Simulation summary

At the HSE06 level, Bi2ScK3 (Ibam) shows a theoretical smallest direct gap of 1.11 eV.
At the HSEsol level, Li3LuO3 (P21/c) shows a theoretical smallest direct gap of 6.38 eV, a density of 5.86 g/cm3 and an E_compound − E_competing phases of 16 meV atom⁻¹.
According to HSE06, RePbO4F (P2_1) has a theoretical smallest direct gap of 4.86 eV.
According to HSE06, FeMnRbF6 (F-43m) has a theoretical smallest direct gap of 3.50 eV and a density of 3.79 g/cm3.